At the r2SCAN meta-GGA level, an In vacancy near the interface of Al2O3 on cation-terminated In0.5Ga0.5As(001) (3.3 Å into the In0.5Ga0.5As from interface 2, the lower cation-terminated (001) face of In0.5Ga0.5As against Al2O3, at a site bonded to 4 As, Fermi level at the VBM of In0.5Ga0.5As, against tetragonal In) (remark: one site in one model; the defect moves or rebonds away from this site; not converged with the cell's size; not checked against measurements) shows a formation energy of the +3 charge state of 2.38 eV.
According to HSE06 hybrid DFT, a B–N defect pair (B(Al)–N(i)) in 2H-AlN (charge 0, spin 1/2, about Cs symmetry, nucleus: N with 1 N at 1.36 Å, 1 B at 1.51 Å and 3 Al at 2.07 to 2.29 Å, part of the defect and with the most spin) has a spin-up minus spin-down p occupation in the atom's PAW sphere of 0.396 electrons.
According to r²SCAN+rVV10, one B atom on free-standing monolayer H-phase WS2 with the closest cross-face pair of S vacancies (at the maximum of the minimum-energy path through the sheet) (remark: bonds of the sheet break open) has an out-of-plane distance from the sheet's midplane of 0.01 angstrom, a Bader charge q on the B atom of -0.69 e, a site-projected magnetic moment of B inside its PAW sphere of 0.04 μ_B, a distance from the guest B to the nearest W atom in the sheet of 1.98 angstrom, a maximum displacement magnitude u_max among sheet atoms of 0.39 angstrom and an energy cost of deforming the sheet of 2.18 eV.
At the binary-encounter-Bethe (BEB) theory on G0W0 levels//ωB97X-D3(BJ) level, gaseous SnMe3(NHMe) (name: trimethyl(methylamido)tin) (remark: not checked against measurements) shows a Maxwell-averaged electron ionisation rate coefficient ⟨σv⟩ at Te = 2 eV of 6.2e-16 m³/s, a Maxwell-averaged electron ionisation rate coefficient ⟨σv⟩ at Te = 3 eV of 4.7e-15 m³/s, a Maxwell-averaged electron ionisation rate coefficient ⟨σv⟩ at Te = 5 eV of 2.9e-14 m³/s and a Maxwell-averaged electron ionisation rate coefficient ⟨σv⟩ at Te = 10 eV of 1.5e-13 m³/s.
At the LAK ΔSCF on r²SCAN geometries level, an O atom (neighbours In at 2.12 Å (which has 5 O), In at 2.16 Å (5 O), In at 2.27 Å (5 O), In at 2.34 Å (4 O); 3.14 Å from the defect) at an O vacancy with one H 2.3 Å away (charge -1; as H on metal; the missing O was bonded to 4 In; the metals nearest to the vacant site are Ga at 1.6 Å, In at 2.2 Å, In at 2.3 Å, In at 2.6 Å and In at 3.7 Å) in amorphous ternary oxide containing indium and gallium in a mole ratio of 3 to 1 (remark: not checked against measurements; a learned potential made the glass; it may ionize in a larger cell; metals trap two of the electrons, and in HSE06 such forms are almost never as stable as charge +1; without the cell's charged background, about 0.2 eV higher per unit of positive charge) shows an O 1s core-level binding energy shift relative to the O average in the defect-free film of 0.07 eV.
According to r²SCAN+rVV10 + harmonic transition-state theory on rescaled r²SCAN geometries and vibrations, Ar(i) migration in Ir in Fm-3m (remark: not checked against measurements; the small cell strains the interstitial, raising its energy; the small cell strains the saddle, raising its energy; most of the impurity would be trapped at vacancies, so a measured diffusivity would be lower) has a log₁₀ D (D in m²/s) at 100 °C of -22.0, a log₁₀ D (D in m²/s) at 400 °C of -14.9, a log₁₀ D (D in m²/s) at 800 °C of -11.5, an apparent activation energy of the diffusion coefficient at 400 °C of 1.19 eV and a log₁₀ of the diffusivity prefactor in m²/s at 400 °C of -6.0.
According to ωB97M-V/SMD//B3LYP-D4, aqueous-phase silicon–nitrogen bond hydrolysis assisted by NH3 in silicon nitride modeled as the Si(NHSiH3)2(NH2)-NH2 cluster (extra explicit waters: 3, etchant: 1 M, mechanism: associative) (remark: this method missed its lab check; in ωB97M-V/SMD it lies below a neighboring minimum, so is no barrier from that side) has a TS2 free energy vs. free reactants (2 H transfers, 25 °C) of 67.7 kJ/mol and a relative Gibbs energy of TS3 (Si-N scission, 25 °C, separated reactants = 0) of 7.1 kJ/mol.
According to ωB97M-V/C-PCM//B3LYP-D4, the aqueous cleavage of the Ta-O bond of TaO(OH)2-OTaO(OH)2 (a cluster model of Ta2O5) by HBr (3 further explicit waters, etchant at 1 mol/L, its parts already together, a path on which the metal first binds the new group) (remark: this method missed its lab check; includes the metal's uptake of water; the metal may hold too few waters; forms with a further bridge, which can be much lower, were left out) has an intermediate free energy referenced to the free reactants (bond not yet broken, entering group other than water bonded to the metal, 25 °C) of -132.5 kJ/mol.
At the HSE06 hybrid DFT level, C on O's site next to Ta on Hf's site in HfZrO4 in Pc (polar orthorhombic phase, Hf and Zr in alternate (001) planes, charge 0, spin 1/2, on the O site with 2 Hf and 1 Zr at a mean 2.11 Å, about C1 symmetry, nucleus: Zr with 6 O at 2.04 to 2.30 Å and 1 C at 2.26 Å, 2.26 Å from the atom with the most spin) (remark: this charge is never the stable one) shows a spin-up minus spin-down electron count in the atom's Voronoi cell of 0.007 electrons, a net s-electron spin within the atom's projector augmented-wave sphere of -0.001 electrons, a d-orbital spin population in the atom's PAW sphere of 0.001 electrons and a Nf↑ − Nf↓ in the atom's PAW sphere of 0.001 electrons.
At the r2SCAN meta-GGA level, one impact of a neutral 15 eV Ar atom on bare TiN(100) (incident along the normal, aimed at a point 0.1 Å from the middle of the widest gap between the top atoms, on a line that passes 1.40 Å from N at the top and 1.58 Å from N at the top, slab at 0 K, at the moment of the greatest force on the projectile) (remark: not checked against measurements; one trajectory, not a mean) shows a potential energy relative to the slab at rest and the projectile at infinity of 9.40 eV.
At the RPBE on rescaled r²SCAN geometries level, an isolated 2.93 nm thick (010) slab of Si2Ti in Cmcm (21 atomic planes, Si termination top and bottom, bulk-truncated d12(Si–Ti) = 1.99 Å, 300 K, I ∥ [001]) (remark: not checked against measurements) shows a ballistic conductance normalised to width of 16.4 G₀/nm, an area-specific ballistic conductance G_bal/A of 0.428 ×10¹⁵ S/m², a ballistic G/A as a fraction of the bulk value of 1.17 and an electrical conductivity normalized to the bulk value for the same constant relaxation time of 1.06.
According to HSE06 ΔSCF on r²SCAN+rVV10 geometries, a surface Zr atom (bonded to 6 O, and to N of the adsorbate; 0.9 Å below the adsorbate-free surface's top heavy atom; one of 2 alike) beside intact adsorbed SiH(NMe2)3 on pristine (-111) facet of m-ZrO2 (adsorbate coverage of 0.75 per nm²) (remark: its lab check passed, but had no case like this; less sure, as electrons probably drifted into a level that the hole pulls down; less sure for a transition metal in a compound) has a Zr 3d5/2 BE shift from the substrate signal of -0.23 eV.
According to HSE06 at r²SCAN's lattice, an In–Li defect pair (In(Zn)–Li(Zn)) in zinc-blende SeZn (charge 0, Cs symmetry, local vibrational mode: the 2nd highest of 3) has a harmonic frequency calculated in the 64-atom host supercell with one k-point of 408 cm-1.
According to HSE06+D3(BJ)//r²SCAN+rVV10, one Na adatom on H/Ge(100)-(2×1) with H–Ge–Ge–H dimers (remark: the same calculation in r2SCAN+rVV10 missed its lab check on metal adatoms; it lies within the top layers, so is no ordinary adatom; may depend on the cell and k-mesh) has an adsorption energy referenced to the isolated gas-phase atom (negative if bound) of -1.024 eV.
At the HSE06 hybrid DFT level, an O vacancy with added N near the interface of monoclinic HfO2(001) on amorphous SiO2 (0.7 Å into the monoclinic HfO2 from interface 1) (remark: one site in one model) shows a total spin magnetisation in charge state +1 of 0.00 μ_B, a d_min of the N atom (bond to O, q = +1) of 1.468 angstrom and an IAO charge of the N atom, charge state +1 of -0.53 e.
At the LAK on r²SCAN geometries level, an In atom (bonded to 5 O; 3.58 Å from the defect) at interstitial H (charge -1; as a hydroxyl; nearest metals Ga at 2.3 Å, Ga at 2.4 Å, In at 2.6 Å, In at 2.8 Å and Ga at 3.0 Å) in amorphous ternary oxide containing indium and gallium in a mole ratio of 2 to 1 (remark: such values missed their lab check, which had only other elements; a learned potential made the glass; it may ionize in a larger cell; metals trap two of the electrons, and in HSE06 such forms are almost never as stable as charge +1; includes a lasting rearrangement of the glass) shows a C_Q(¹¹⁵In) of 289 MHz.